DFT results

Compound, Space group, Functional, Mean density of states in a window of roughly ±0.4 eV centred on EF [states/eV per atom]
monoclinic IrSi2, "C2/m, #12", TM, 0.286